Computed values

BLYP predicts that a (001)-oriented CsO4Br surface (I4_1/amd) (18.5 Å thin film) has an IP of 7.1 eV.

HSE06 gives a (11-20)-oriented CdZn2Se2Te surface (P3m1) (8.4 Å thin film) an IP of 6.1 eV.

r²SCAN+D3(BJ)-ATM gives a (110)-oriented Sr2MgBi2 surface (Cmc2_1) (14.1 Å thin film) an IP of 3.0 eV.

LDA predicts that a thin film exposing the (001) face of CaPtH4 (~10 Å thick, indexed on the ordered crystal's axes) has an IP of 6.2 eV.

LDA gives a (11-20)-oriented CaAg2S2 surface (P-3m1) (8.3 Å thin film) an IP of 5.0 eV.

EV93 predicts that a (010)-oriented ordered Cd0.75Zn0.25S0.75Te0.25 surface (Cm) (8.3 Å thin film) has an IP of 5.5 eV.

HSEsol predicts that a (100)-oriented Zn2GaPN4 surface (I-4) (4.5 Å thin film) has an IP of 6.2 eV.

PBEsol gives a (001)-oriented TlI3 surface (Pnma) (4.8 Å thin film) an IP of 6.0 eV.

HSEsol predicts that a 2D sheet of NpSeO5 has an IP of 8.0 eV.

HSEsol gives a (110)-oriented K3In2Br5 surface (I4/mmm) (6.5 Å thin film) an IP of 5.3 eV.

r2SCAN predicts that a (010)-oriented ordered In0.5Al0.5Se surface (Cc) (13.0 Å thin film) has an IP of 5.2 eV.

PBEsol predicts that the (100) surface of RbKCaH4 (I4mm) (11.0 Å film) has an IP of 3.9 eV.

HISS predicts that a (11-20)-oriented Ca2MgS3 surface (P-3m1) (9.7 Å thin film) has an IP of 5.4 eV.

PBEsol gives the (010) surface of AgSnInSe3 (Cmcm) (13.4 Å film) an IP of 4.9 eV.

r2SCAN gives a (11-20)-oriented LaMnSbO6 surface (P312) (5.1 Å thin film) an IP of 6.6 eV.

HSE06 gives a (110)-oriented Sc3MoN4 surface (P2/c) (7.9 Å thin film) an IP of 2.8 eV.

HISS predicts that a sheet of Mn2NiO8 (P-3) (1 layer) has an IP of 9.4 eV.

HSE06 gives a (010)-oriented ordered Cd0.8Hg0.2Te surface (Cm) (6.9 Å thin film) an IP of 5.6 eV.

HSE06 gives the (010) surface of HgZn3SSe3 (Cm) (4.0 Å film) an IP of 6.4 eV.

SG4 gives a (100)-oriented SrCu2SiS4 surface (I-42m) (6.1 Å thin film) an IP of 4.8 eV.

PBEsol gives a (11-20)-oriented ordered In0.4Al0.6P surface (R3m) (4.0 Å thin film) an IP of 5.8 eV.

HISS+SOC gives a (11-20)-oriented TlCdAsBr6 surface (P312) (10.4 Å thin film) an IP of 7.4 eV.

PBEsol predicts that a (110)-oriented orthorhombic LaTaO4 surface (3.8 Å thin film) has an IP of 6.0 eV.

rev-vdW-DF2 predicts that a 2D sheet of ordered Zr0.75Ti0.25SSe (remark: doubtful) has an IP of 5.7 eV.